RuCu3Al4 (space group P4/mmm, tetragonal)
functional: HSE
electronic density of states near the Fermi level (within about 0.2 eV): 0.302 states/eV per atom
modulus of rigidity (Hill average): 57.22 GPa
Young's modulus (Voigt–Reuss–Hill average): 151.5 GPa
C11: 255.7 GPa
C12: 47.00 GPa
C13: 127.3 GPa

Fe4Pt4Ni (space group I4/mmm, tetragonal), under 16 GPa pressure
functional: HSE12
electronic density of states near the Fermi level (within about 0.2 eV): 0.326 states/eV per atom
spin polarisation of the electronic states near the Fermi level: -40.39 %
highest spin moment of any atom: 3.418 μB

Hf2ZrS4Te2 (space group P-3m1)
functional: rev-vdW-DF2
heat of formation: -1.41 eV/atom

Zn6S5Se (space group P31m, trigonal)
functional: PBEsol+U
computed band-gap energy: 2.35 eV

PuSi (space group Fm-3m, cubic)
functional: LDA
remark: not the ground state
heat of formation: 0.01 eV/atom

Fe3In (space group P63/mmc), spins 120° order
functional: GGA-PBEsol
electronic density of states near the Fermi level (within about 0.2 eV): 1.406 states/eV per atom
highest spin moment of any atom: 1.998 μB
relative energy ΔE (FM start = 0): 277.7 meV per Fe atom

InNbPt2 (space group P4/mmm, tetragonal)
functional: HSE
computed band-gap energy: 0.00 eV

CSi5 (space group R32, rhombohedral)
functional: r²SCAN
C33: 251.2 GPa
C44: 63.96 GPa
polycrystalline Poisson's ratio ν (Hill average): 0.191
Vickers hardness (empirical model): 12.66 GPa
polycrystalline longitudinal elastic wave velocity vl: 9.203 km/s
transverse wave speed cT in a polycrystalline solid: 5.688 km/s